Simulation summary

Calculations on an O vacancy with added N near the interface of amorphous SiO2 on amorphous InGaZnO4 (model 2) (0.5 Å into the amorphous InGaZnO4 from interface 1) with HSE (remark: one site in one model; the glass itself may hold the carrier; includes a wider rearrangement of the stack; this method missed its lab check) yield a +3/0 CTL referenced to the VBM of amorphous InGaZnO4 of 0.97 eV.
Calculations on V_O–2F complex near the interface of a-Al2O3 on a-InGaZnO4 (d_int = 0.2 Å (in a-InGaZnO4, from interface #1)) with HISS (remark: one site in one model; a metastable level in HSE06; the same calculation in HSE06 missed its lab check) yield a +2/+1 CTL referenced to the VBM of amorphous InGaZnO4 of 2.27 eV and a +1/0 CTL referenced to the VBM of amorphous InGaZnO4 of 1.54 eV.
With HISS, we obtain for Sn replacing Ga, plus added H, near the interface of an amorphous HfO2 layer on amorphous InGaZnO4 (d_int = 6.2 Å (in a-InGaZnO4, from interface #1)) (remark: one site in one model; a metastable level in HSE06; the glass itself may hold the carrier; the same calculation in HSE06 missed its lab check) a +1/0 CTL referenced to the VBM of amorphous InGaZnO4 of 2.83 eV.